- NiAs-type molybdenum mononitride (space group P6₃/mmc), -1% biaxial strain in the (0001) plane: r2SCAN meta-GGA computed band gap 0.00 eV; vs measured: unstrained MoN (hexagonal, ordered, P63mc): band gap = 0 eV (a metal, no gap)